First-principles data

## Al2NP (P3m1, trigonal), biaxially strained by -1% in the (0001) plane
PET-OMat-S (machine-learned potential) results
energy relative to the unstrained cell: 1.839 meV/atom
mean in-plane stress, positive in tension: -1.864 GPa

## GaAl2Sb2As (Imm2), +1% biaxial strain in the (001) plane
r2SCAN results
energy relative to the unstrained cell: 1.578 meV/atom
mean in-plane stress, positive in tension: 0.937 GPa

## half-Heusler TiPtGe (F-43m, cubic), biaxially strained by +0.5% in the (111) plane
LDA results
remark: doubtful: it includes the strain energy of another functional's geometry
energy relative to the unstrained cell: 3.245 meV/atom

## Cd3Zn3S5Se (P3m1, trigonal), +1% uniaxial strain parallel to [11-20]
PET-OMat-S (machine-learned potential) results
energy relative to the unstrained cell: 0.456 meV/atom
uniaxial stress, positive in tension: 0.610 GPa

## lead zirconate titanate 50/50 (Pmm2, orthorhombic), +1.5% uniaxial strain parallel to [100]
SevenNet-0 (machine-learned potential) results
energy relative to the unstrained cell: 1.123 meV/atom
uniaxial stress, positive in tension: 1.696 GPa

## ordered In0.5Al0.5P (P-4m2, tetragonal), +0.5% uniaxial strain parallel to [001]
SevenNet-0 (machine-learned potential) results
energy relative to the unstrained cell: 0.122 meV/atom
uniaxial stress, positive in tension: 0.331 GPa

## ordered Hf0.75Zr0.25O2 (Amm2, orthorhombic), biaxially strained by -0.75% in the (010) plane
PET-OMAD-S (machine-learned potential) results
energy relative to the unstrained cell: 1.111 meV/atom
mean in-plane stress, positive in tension: -2.245 GPa

## rutile TiO2 (P42/mnm), -2% uniaxial strain along [001]
Buckingham (force field) results
energy relative to the unstrained cell: 4.730 meV/atom
uniaxial stress, positive in tension: -7.506 GPa

## PbSi2C3 (P6_3mc, hexagonal), (11-20) plane strained biaxially by +3%, remaining dimensions unchanged
PET-OMat-S (machine-learned potential) results
energy relative to the unstrained cell: 26.54 meV/atom
mean in-plane stress, positive in tension: 10.26 GPa

## ordered Si0.75Sn0.25 (P-4m2, tetragonal), biaxially strained by -0.8% in the (001) plane
r2SCAN results
energy relative to the unstrained cell: 1.350 meV/atom
mean in-plane stress, positive in tension: -1.169 GPa

## calcite-type scandium orthoborate, (0001) plane strained biaxially by +3.6%, remaining dimensions unchanged
MACE-MPA-0 (machine-learned potential) results
energy relative to the unstrained cell: 33.49 meV/atom
mean in-plane stress, positive in tension: 13.17 GPa

## Fe5Ni3 (C2), -3% uniaxial strain along [010]
PET-OMat-S (machine-learned potential) results
energy relative to the unstrained cell: 4.498 meV/atom
uniaxial stress, positive in tension: -4.185 GPa